DFT results

When F at the O position in orthorhombic BaTi₄O₉ (space group Pmmn, #59) (site 4e, (x, y, z) = (0.25, 0.6, 0.94), μ limit with the lowest defect E_form) is calculated with r²SCAN with HSE06 band edges (remark: further charges may be stable), the formation energy at the VBM for charge state +1 is -3.34 eV and the formation energy at the VBM for charge state 0 is 0.44 eV.
We ran r²SCAN+rVV10 with HSE06 band edges on a Ba antisite on the Pd site in orthorhombic BaPdS₂ (space group Cmcm, #63) (under the most favorable growth conditions for the defect) and found that its formation energy at the VBM for charge state 0 is 2.10 eV.
When Cl at the O position in β-Tl₂TeO₃ (site 4e, (x, y, z) = (0.11, 0.7, 0.34), μ limit with the lowest defect E_form) is calculated with r²SCAN+rVV10 with HSE06 band edges (remark: further charges may be stable), the formation energy at the VBM for charge state +1 is -0.43 eV and the formation energy at the VBM for charge state -1 is 4.39 eV.
When N at the O position in trigonal GeSiO₄ (space group P3₁21, #152) (6c site (0.13, 0.72, 0.79), most favorable growth conditions for this defect) is calculated with r²SCAN with HSE06 band edges, the formation energy at the VBM for charge state +1 is 1.77 eV, the formation energy at the VBM for charge state 0 is 3.17 eV and the formation energy at the VBM for charge state -1 is 6.73 eV.
We ran r²SCAN with HSE06 band edges on a Zn vacancy in monoclinic CaZn₃O₄ (space group Cm, #8) (Wyckoff position 2a at (0.24, 0, 0.89), chemical potentials most favourable to the defect) (remark: further charges may be stable) and found that its formation energy at the VBM for charge state +4 is 2.20 eV, its formation energy at the VBM for charge state +3 is 1.94 eV, its formation energy at the VBM for charge state +2 is 2.20 eV, its formation energy at the VBM for charge state 0 is 3.69 eV, its formation energy at the VBM for charge state -1 is 4.65 eV and its formation energy at the VBM for charge state -2 is 6.32 eV.
We ran r²SCAN with HSE06 band edges on Sc at the Mg position in hexagonal RbMgF₃ (Wyckoff position 2a at (0, 0, 0), chemical potentials most favourable to the defect) (remark: further charges may be stable) and found that its formation energy at the VBM for charge state +1 is -6.38 eV, its formation energy at the VBM for charge state 0 is 1.09 eV and its formation energy at the VBM for charge state -1 is 11.18 eV.
We ran r²SCAN+rVV10 with HSE06 band edges on a S vacancy in orthorhombic Ag₂SnTe₂S (space group Cmc2₁, #36) (under the most favorable growth conditions for the defect) (remark: further charges may be stable) and found that its formation energy at the VBM for charge state -1 is 1.47 eV and its formation energy at the VBM for charge state -2 is 1.68 eV.
We ran r²SCAN+rVV10 with HSE06 band edges on P at the Si position in monoclinic GeSiSe₃ (space group C2/m, #12) (under the most favorable growth conditions for the defect) and found that its formation energy at the VBM for charge state +1 is 0.75 eV, its formation energy at the VBM for charge state 0 is 1.44 eV and its formation energy at the VBM for charge state -1 is 1.91 eV.
We ran r²SCAN with HSE06 band edges on Bi on S's site in AgBiS2 (space group R-3m) (in the growth that favours it most) (remark: further charges may be stable) and found that its formation energy at the VBM for charge state +3 is 1.18 eV, its formation energy at the VBM for charge state +2 is 1.61 eV, its formation energy at the VBM for charge state 0 is 2.51 eV and its formation energy at the VBM for charge state -1 is 2.53 eV.
We ran r²SCAN with HSE06 band edges on N at the O position in triclinic NaCa₂Si₃O₈(OH) (space group P1̄, #2) (Wyckoff position 2i (0.23, 0.59, 0.6), at the chemical potential limit that most favours the defect) and found that its formation energy at the VBM for charge state +1 is 3.30 eV, its formation energy at the VBM for charge state 0 is 3.64 eV and its formation energy at the VBM for charge state -1 is 6.48 eV.
We ran r²SCAN with HSE06 band edges on N at the P position in monoclinic Ba₃Si₄P₆ (space group P2₁/m, #11) (4f position, fractional coordinates 0.29, 0.0, 0.18, optimal growth conditions for forming this defect) and found that its formation energy at the VBM for charge state 0 is 1.23 eV.
We ran r²SCAN with HSE06 band edges on a S interstitial in monoclinic Mg₅CdS₆ (space group C2/m, #12) (under the most favorable growth conditions for the defect) and found that its formation energy at the VBM for charge state +2 is 1.54 eV, its formation energy at the VBM for charge state +1 is 1.62 eV, its formation energy at the VBM for charge state 0 is 2.12 eV, its formation energy at the VBM for charge state -1 is 5.83 eV and its formation energy at the VBM for charge state -2 is 8.80 eV.
We ran r²SCAN+rVV10 with HSE06 band edges on Te on Ga's site in Ga2TeS2 (space group I41md) (in the growth that favours it most) (remark: further charges may be stable) and found that its formation energy at the VBM for charge state -3 is 7.65 eV.
We ran r²SCAN with HSE06 band edges on interstitial Al in Ca4Al6O13 (space group I-43m) (in the growth that favours it most) and found that its formation energy at the VBM for charge state +3 is -9.12 eV and its formation energy at the VBM for charge state +1 is -2.01 eV.
We ran r²SCAN+rVV10 with HSE06 band edges on an interstitial Co atom in monoclinic As₂Se₃ (under the most favorable growth conditions for the defect) and found that its formation energy at the VBM for charge state +3 is 0.36 eV, its formation energy at the VBM for charge state +2 is 0.04 eV, its formation energy at the VBM for charge state +1 is 0.41 eV, its formation energy at the VBM for charge state 0 is 1.93 eV and its formation energy at the VBM for charge state -1 is 3.06 eV.
When S on N's site in SrSi7N10 (space group Pc) (site 2a at 0.2 0.16 0.33, in the growth that favours it most) is calculated with r²SCAN with HSE06 band edges, the formation energy at the VBM for charge state +1 is -0.27 eV, the formation energy at the VBM for charge state 0 is 3.73 eV and the formation energy at the VBM for charge state -1 is 7.04 eV.